DFT results

Crystal, Symmetry, Case, Method, Remark, ²⁹Si a_iso [MHz], A_dip(²⁹Si) (A∥ = A_iso + 2A_dip) [MHz]
4H-SiC, P63mc, "O on C's site next to interstitial F, 4H polytype, charge 0, spin 1/2, on the quasi-cubic site of C, about Cs symmetry, nucleus: Si with 3 C at 1.84 to 1.85 Å and 1 F at 1.98 Å, with the most spin", hybrid DFT (HSE06), the isotropic part lacks core polarization, -79.6, -44.3